Computed values

Task: estimate the PBE0-D3(BJ)/SMD//B3LYP-D4 result for the cleavage of the In–Sb bond by HBr in water for the In(OH)2(H2O)-SbH2 cluster model of InSb (microsolvated by 3 additional H2O, c(preassociated etchant) = 1 mol/L, direct path without an adduct) (remark: this method missed its lab check; includes the metal's uptake of water; the metal may hold too few waters).
Answer: relative Gibbs energy of the pre-reactive complex (25 °C, separated reactants as zero) -56.5 kJ mol⁻¹, Gibbs energy at 25 °C of the hydrogen-transfer transition state TS1 with respect to the infinitely separated reactants 56.2 kJ mol⁻¹, ΔG(separated reactants → intermediate) at 25 °C (bond intact, no new groups on the metal other than aqua ligands) 42.4 kJ mol⁻¹, Gibbs energy of the second transition state relative to the separated reactants (In-Br forms and In-Sb breaks, 25 °C) 63.2 kJ/mol and ΔG of the product complex vs. separated reactants (25 °C) 6.9 kJ mol⁻¹

Q: What does DLPNO-CCSD(T)/CBS//B3LYP-D4 plus ωB97M-V/SMD solvation give for Si–N bond cleavage in SiH(NH2)2–NHSiH3 (cluster model of H-rich nitride or polysilazane) by HF in aqueous solution (microsolvated by 3 extra waters, 1 mol/L etchant, associative route) (remark: this method missed its lab check)?
A: The relative Gibbs energy of the pre-reactive complex (25 °C, separated reactants as zero) is 13.0 kJ mol⁻¹, the relative Gibbs energy of TS1 (Si-F formation, 25 °C, separated reactants taken as zero) is 19.4 kJ mol⁻¹, the relative free energy ΔG of the adduct IM1 at 25 °C (separated reactants taken as zero) is -48.7 kJ mol⁻¹, the relative Gibbs energy of the adduct INT2 (25 °C, separated reactants as zero) is 2.7 kJ mol⁻¹, the TS3 free energy relative to the reactants at infinite separation (Si-O bond-forming step with H transfer, T = 25 °C) is 19.0 kJ mol⁻¹ and the G(INT3, adduct) − G(separated reactants) at 25 °C is -61.2 kJ mol⁻¹.

Task: estimate the ωB97M-V/C-PCM//B3LYP-D4 result for the aqueous cleavage of the Ge-Sn bond of Ge(OH)3-SnH3 (a cluster model of GeSn) by OH⁻ (3 further explicit waters, etchant at 1 mol/L, associative path) (remark: this method missed its lab check).
Answer: relative Gibbs energy of the pre-reactive complex (25 °C, separated reactants as zero) 3.5 kJ mol⁻¹, relative Gibbs energy of TS1 (Ge-O formation, 25 °C, separated reactants taken as zero) 17.3 kJ mol⁻¹, relative free energy ΔG of the adduct IM1 at 25 °C (separated reactants taken as zero) 1.2 kJ mol⁻¹, G_rel(TS2) at 25 °C (Ge–Sn bond rupture, isolated reactants = 0) 24.5 kJ mol⁻¹, Gibbs free energy of the second intermediate (bond cleaved, new group on the central atom) relative to the separated reactants at 25 °C 10.2 kJ mol⁻¹ and Gibbs free energy of TS3 (H transfer) relative to the separated reactants at 25 °C 56.6 kJ mol⁻¹

Task: estimate the PBE0-D3(BJ)/SMD//B3LYP-D4 result for the aqueous reaction Si(OSiH3)3-NHSiH3 + H2O (Si-N bond cleavage, silicon oxynitride cluster model) (3 additional explicit water molecules, pure water, associative mechanism) (remark: this method missed its lab check).
Answer: relative Gibbs energy of the pre-reactive complex (25 °C, separated reactants as zero) 24.4 kJ mol⁻¹, relative Gibbs energy of TS1 (Si-O formation, 25 °C, separated reactants taken as zero) 52.7 kJ mol⁻¹, relative free energy ΔG of the adduct IM1 at 25 °C (separated reactants taken as zero) 48.0 kJ mol⁻¹, ΔG(separated reactants → TS2) at 25 °C (H transfer) 77.5 kJ mol⁻¹, relative Gibbs energy of the adduct INT2 (25 °C, separated reactants as zero) 74.3 kJ mol⁻¹ and G(INT3, adduct) − G(separated reactants) at 25 °C 27.5 kJ mol⁻¹

Q: What does PBE0-D3(BJ)/SMD//B3LYP-D4 give for the oxidation of the Si-Si bond in the silicon cluster model Si(SiH3)(OH)2-SiH3 by H2O2 in aqueous solution (multistep oxidation in 1 M etchant with 3 extra explicit solvent waters) (remark: this method missed its lab check)?
A: The relative Gibbs energy of the pre-reactive complex (25 °C, separated reactants as zero) is 16.3 kJ mol⁻¹, the relative free energy ΔG of the adduct IM1 at 25 °C (separated reactants taken as zero) is 70.7 kJ mol⁻¹, the ΔG(separated reactants → TS2) at 25 °C (H transfer) is 78.3 kJ mol⁻¹, the relative Gibbs energy of the adduct INT2 (25 °C, separated reactants as zero) is 50.4 kJ mol⁻¹, the Gibbs energy of the third transition state relative to the separated reactants (Si-O forms, Si-Si breaks, O-O breaks and 3 H transfers, 25 °C) is 76.0 kJ/mol and the ΔG of the product complex vs. separated reactants (25 °C) is -512.7 kJ mol⁻¹.

Task: estimate the ωB97M-V/C-PCM//B3LYP-D4 result for the cleavage of the Ga–P bond by HCl in water for the GaCl2(H2O)-PH2 cluster model of GaP (3 additional explicit water molecules, 1 M preassociated etchant, incoming ligand binds to the metal first) (remark: this method missed its lab check; includes the metal's uptake of water; the metal may hold too few waters).
Answer: relative Gibbs energy of the pre-reactive complex (25 °C, separated reactants as zero) 7.3 kJ mol⁻¹, Gibbs energy at 25 °C of the hydrogen-transfer transition state TS1 with respect to the infinitely separated reactants 35.0 kJ mol⁻¹, Gibbs energy of the first intermediate relative to the separated reactants (with the bond whole and no new group other than water on the metal, 25 °C) 4.0 kJ/mol, ΔG‡(TS2) with respect to the separated reactants for Ga–Cl bond formation at 25 °C 18.7 kJ mol⁻¹, G(INT2) − G(separated reactants) at 25 °C (bond intact, new non-aqua ligand on the metal) -31.6 kJ mol⁻¹ and ΔG of the product complex vs. separated reactants (25 °C) -45.4 kJ mol⁻¹

Task: estimate the PBE0-D3(BJ)/SMD//B3LYP-D4 result for Si-Si oxidation by HO2⁻(aq) at SiHF-Si (edge of H-passivated Si10 cage, Si(100) cluster model) (multistep oxidation in 1 M etchant with 3 extra explicit solvent waters) (remark: this method missed its lab check).
Answer: relative Gibbs energy of the pre-reactive complex (25 °C, separated reactants as zero) 21.5 kJ mol⁻¹, ΔG of the adduct intermediate with respect to the separate reactants at 25 °C -22.6 kJ mol⁻¹, ΔG(25 °C) for separated reactants → TS2 (Si–Si and O–O cleavage with Si–O formation and H transfer) -12.1 kJ mol⁻¹ and ΔG of the product complex vs. separated reactants (25 °C) -498.6 kJ mol⁻¹

Q: What does ωB97M-V/C-PCM//B3LYP-D4 give for the aqueous cleavage of the Si-N bond of Si(NHSiH3)2(NH2)-NHSiH3 (a cluster model of silicon nitride) by OH⁻ (3 further explicit waters, etchant at 1 mol/L, associative path) (remark: this method missed its lab check)?
A: The relative Gibbs energy of the pre-reactive complex (25 °C, separated reactants as zero) is 30.8 kJ mol⁻¹, the relative Gibbs energy of TS1 (Si-O formation, 25 °C, separated reactants taken as zero) is 59.0 kJ mol⁻¹, the relative free energy ΔG of the adduct IM1 at 25 °C (separated reactants taken as zero) is 30.2 kJ mol⁻¹, the ΔG(separated reactants → TS2) at 25 °C (H transfer) is 57.4 kJ mol⁻¹, the relative Gibbs energy of the adduct INT2 (25 °C, separated reactants as zero) is 53.0 kJ mol⁻¹ and the ΔG of the product complex vs. separated reactants (25 °C) is -23.1 kJ mol⁻¹.

Task: estimate the PBE0-D3(BJ)/SMD//B3LYP-D4 result for the aqueous cleavage of the Si-O bond of Si(OH)3-OPO(OH)2 (a cluster model of phosphosilicate glass) by OH⁻ (3 further explicit waters, etchant at 1 mol/L, associative path) (remark: this method missed its lab check).
Answer: relative Gibbs energy of the pre-reactive complex (25 °C, separated reactants as zero) -98.1 kJ mol⁻¹, G(TS1) − G(separated reactants) for Si–O bond formation with H transfer at 25 °C -49.3 kJ mol⁻¹, ΔG of the adduct intermediate with respect to the separate reactants at 25 °C -52.2 kJ mol⁻¹, G_rel(TS2) at 25 °C (Si–O bond rupture, isolated reactants = 0) -48.4 kJ mol⁻¹ and ΔG of the product complex vs. separated reactants (25 °C) -90.5 kJ mol⁻¹

Task: estimate the ωB97M-V/SMD//B3LYP-D4 result for the aqueous cleavage of the Si-O bond of SiF3-OSi(CH3)3 (a cluster model of a silylated oxide or low-k film) by H3PO4 (microsolvated by 3 extra waters, 1 mol/L etchant, associative route) (remark: this method missed its lab check).
Answer: relative Gibbs energy of the pre-reactive complex (25 °C, separated reactants as zero) 31.3 kJ mol⁻¹, relative Gibbs energy of TS1 (Si-O formation, 25 °C, separated reactants taken as zero) 34.2 kJ mol⁻¹, relative free energy ΔG of the adduct IM1 at 25 °C (separated reactants taken as zero) 24.1 kJ mol⁻¹, ΔG‡(TS2) with respect to the separated reactants for Si–O bond formation at 25 °C 38.0 kJ mol⁻¹, relative Gibbs energy of the adduct INT2 (25 °C, separated reactants as zero) 25.5 kJ mol⁻¹ and G(INT3, adduct) − G(separated reactants) at 25 °C 23.0 kJ mol⁻¹

Task: estimate the ωB97M-V/SMD//B3LYP-D4 result for the H3PO4-aided reaction of liquid water with Si(SiH3)3-F (a cluster model of silicon after a halogen etch) that breaks the Si-F bond (reactants plus 3 explicit H2O, etchant conc. 1 M, direct non-adduct route) (remark: this method missed its lab check).
Answer: relative Gibbs energy of the pre-reactive complex (25 °C, separated reactants as zero) 16.8 kJ mol⁻¹, G_rel of the TS (Si–O formation + Si–F scission + 4 H transfers, 25 °C, zero at isolated reactants) 73.5 kJ mol⁻¹ and ΔG of the product complex vs. separated reactants (25 °C) 29.2 kJ mol⁻¹

Task: estimate the PBE0-D3(BJ)/SMD//B3LYP-D4 result for the aqueous cleavage of the Si-H bond of Si(OH)-H on an edge of a ten-atom cage cut from silicon and capped with H, as on a (100) face (a cluster model of silicon) by water (3 additional explicit water molecules, pure water, associative mechanism) (remark: this method missed its lab check).
Answer: relative Gibbs energy of the pre-reactive complex (25 °C, separated reactants as zero) 4.7 kJ mol⁻¹, ΔG of the adduct intermediate with respect to the separate reactants at 25 °C 80.5 kJ mol⁻¹, ΔG(TS2) vs. separated reactants (Si-H breaks, 2 H transfers, 25 °C) 93.6 kJ mol⁻¹ and ΔG of the product complex vs. separated reactants (25 °C) -57.6 kJ mol⁻¹